Simulation summary

| compound | symmetry | case | method | remark | energy of formation [eV] |
|---|---|---|---|---|---|
| Mg2Zn3Al | R-3m | neutral Mg vacancy, 24-atom cell, from the pure elements | PBEsol | - | 0.99 |
| Ag2HgSnTe4 | I-42m | neutral Te-on-Ag antisite defect (Te_Ag), 32-atom cell, from the pure elements | r2SCAN+D3(BJ)-ATM+SOC | doubtful: it includes the strain energy of another functional's geometry | 1.24 |